DFT results

amorphous indium-gallium oxide (1:5 In:Ga), Ga atom (neighbours O at 1.87, 1.93, 1.97 and 2.02 Å; H at 1.67 Å; nearest metal Ga at 2.82 Å; 1.67 Å from the defect) at an O vacancy with two H 3.9 and 4.1 Å away (charge 0; as two H on metals; the missing O was bonded to 3 Ga; the metals nearest to the vacant site are Ga at 2.1 Å, Ga at 2.1 Å, Ga at 2.8 Å, Ga at 2.9 Å and Ga at 2.9 Å) by HSE06 ΔSCF on r2SCAN geometries (remark: not checked against measurements; a learned potential made the glass; includes a lasting rearrangement of the glass) → Ga 2p core-level binding energy shift relative to the Ga average in the defect-free film -0.28 eV
amorphous indium-gallium oxide (1:1 In:Ga), Ga atom (neighbours O at 1.79, 1.87, 1.87 and 2.00 Å; nearest metal In at 3.01 Å; 2.3 Å from the defect) at an O vacancy (charge +2; the missing O was bonded to 1 In and 3 Ga; nearest metals Ga at 2.2 Å, Ga at 2.3 Å, Ga at 2.3 Å, In at 2.7 Å and Ga at 3.0 Å) by HSE06 ΔSCF on r2SCAN geometries (remark: not checked against measurements; a learned potential made the glass; without the cell's charged background, about 0.2 eV higher per unit of positive charge) → Ga 2p core-level binding energy shift relative to the Ga average in the defect-free film 0.52 eV
amorphous gallium-zinc oxide (5:1 Ga:Zn), Ga atom (neighbours O at 1.83, 1.83, 1.84 and 1.85 Å; nearest metal Ga at 2.79 Å; 3.03 Å from the defect) at interstitial H (charge +1; as a hydroxyl; nearest metals Ga at 2.4 Å, Ga at 2.5 Å, Ga at 2.9 Å, Ga at 3.0 Å and Ga at 3.0 Å) by LAK ΔSCF on r2SCAN geometries (remark: not checked against measurements; a learned potential made the glass; without the cell's charged background, about 0.2 eV higher per unit of positive charge) → Ga 2p core-level binding energy shift relative to the Ga average in the defect-free film 0.18 eV
pseudomorphic Al0.25Ga0.75N on GaN(0001), Ga atom (bonded to 1 H at 1.83 Å and 4 N at 1.97 to 2.02 Å; bonded to the added H; 3.5 Å into the GaN from the interface at the Ga face (0001) of GaN) at interstitial H (charge -1; 2.9 Å into the GaN from the interface at the Ga face (0001) of GaN) in a stack by HSE06 ΔSCF (remark: atoms' shifts narrowly missed their lab check; one small model of the interface; the alloy is an ordered stand-in) → defect-induced shift in the Ga 2p binding energy of the same atom -0.70 eV
amorphous indium gallium zinc oxide with an atomic ratio of In:Ga:Zn = 1:3:6, Ga atom (neighbours O at 1.80, 1.84 and 1.91 Å; H at 1.60 Å; nearest metal Zn at 2.72 Å; 1.6 Å from the defect) at an O vacancy holding two H (charge 0; as two H on metals; the missing O was bonded to 2 Ga and 1 Zn; nearest metals Ga at 1.8 Å, Ga at 1.9 Å, Zn at 2.5 Å, Ga at 2.6 Å and Zn at 3.2 Å) by r2SCAN ΔSCF (remark: not checked against measurements; a learned potential made the glass) → Ga 2p core-level binding energy shift relative to the Ga average in the defect-free film 0.47 eV
GaN, nitrogen monovacancy next to an interstitial hydrogen atom, charge +2, atom: Ga with 3 N at 1.88 Å, 2.3 Å from the defect by PBEsol ΔSCF on r2SCAN geometries (remark: such values missed their lab check, which had only other elements; the H fills the vacancy) → Ga 2p core-level shift relative to the perfect crystal 1.45 eV
Al2SiO5 on GaN(0001), Ga atom (bonded to 4 N at 1.93 to 1.99 Å; 3.4 Å from the defect's centre; 4.2 Å into the GaN from the interface at the N face (000-1) of GaN) at interstitial H (charge +1; 5.4 Å into the GaN from the interface at the N face (000-1) of GaN) in a stack by r2SCAN ΔSCF on HSE06 geometries (remark: atoms' shifts narrowly missed their lab check; one small model of the interface) → Ga 2p binding energy shift referenced to the average in the interior of defect-free GaN 0.48 eV
monoclinic Ga$_2$O$_3$, carbon substitutional on oxygen next to a hafnium substitutional on gallium, charge -1, on the Ga site with 6 O at 1.94 to 2.08 Å and the O site with 4 Ga at 1.87 to 2.08 Å, atom: Ga with 1 C at 1.92 Å and 5 O at 1.93 to 2.48 Å, 1.9 Å from the defect by PBEsol ΔSCF on r2SCAN geometries (remark: such values missed their lab check, which had only other elements) → Ga 2p XPS chemical shift vs. the equivalent site in the defect-free crystal -1.00 eV, Ga 2p core-level binding energy shift relative to the average over Ga sites in the perfect crystal -1.07 eV
amorphous Ga-Zn oxide (Ga:Zn = 1:2), metal atom (of those within 4 Å) whose 1s level changes most at interstitial H (charge +1) by HSE06 ΔSCF on r2SCAN geometries (remark: not checked against measurements; a learned potential made the glass; without the cell's charged background, about 0.2 eV higher per unit of positive charge; most sites include a lasting rearrangement of the glass) → Ga 2p binding energy minus its mean value in the defect-free film (averaged over 10 Ga sites) 0.21 eV, minimum Ga 2p core-level shift (CLS) across 10 Ga sites, referenced to the mean Ga binding energy in the defect-free film -0.14 eV, XPS binding-energy shift of Ga 2p from the gallium average in the defect-free film (highest value among 10 sites where the probed atom is Ga) 0.55 eV
amorphous gallium-zinc oxide (1:1 Ga:Zn), Ga atom (with a share of the trapped electrons; neighbours O at 1.82, 1.87 and 1.99 Å; nearest metal Zn at 2.62 Å; 1.5 Å from the defect) at an O vacancy with one H 2.2 Å away (charge -1; as H on metal; the missing O was bonded to 1 Ga and 3 Zn; the metals nearest to the vacant site are Ga at 1.5 Å, Zn at 1.7 Å, Zn at 1.8 Å, Zn at 2.0 Å and Ga at 3.3 Å) by r2SCAN ΔSCF (remark: not checked against measurements; a learned potential made the glass; metals trap two of the electrons; without the cell's charged background, about 0.2 eV higher per unit of positive charge) → Ga 2p core-level binding energy shift relative to the Ga average in the defect-free film -0.54 eV
amorphous In-Ga-Zn oxide (In:Ga:Zn = 5:1:6), metal with a share of the trapped electrons at an O vacancy holding one H (charge -1; with two electrons trapped on metals) by r2SCAN ΔSCF (remark: not checked against measurements; a learned potential made the glass; without the cell's charged background, about 0.2 eV higher per unit of positive charge; most sites may ionize in a larger cell; most sites are probably less stable than at charge +1) → Ga 2p binding energy minus its mean value in the defect-free film (averaged over 5 Ga sites) -0.57 eV, minimum Ga 2p core-level shift (CLS) across 5 Ga sites, referenced to the mean Ga binding energy in the defect-free film -0.86 eV, XPS binding-energy shift of Ga 2p from the gallium average in the defect-free film (highest value among 5 sites where the probed atom is Ga) -0.20 eV, Zn 2p binding energy minus its mean value in the defect-free film (averaged over 11 Zn sites) -0.13 eV, minimum Zn 2p core-level shift (CLS) across 11 Zn sites, referenced to the mean Zn binding energy in the defect-free film -0.50 eV, XPS binding-energy shift of Zn 2p from the zinc average in the defect-free film (highest value among 11 sites where the probed atom is Zn) 0.29 eV
GaP, arsenic substitutional on gallium, charge +2, atom: Ga with 4 P at 2.34 to 2.42 Å, 3.9 Å from the defect by PBEsol ΔSCF on r2SCAN geometries (remark: such values missed their lab check, which had only other elements; metastable, as the same atoms form a lower defect; one k-point can split like atoms by about 0.3 eV) → Ga 2p core-level shift relative to the perfect crystal 0.61 eV